First-principles data

BaSc2Se4O12 (P-1) / mBEEF (remark: doubtful: it includes the strain energy of another functional's geometry) / heat of formation: -2.1 eV/atom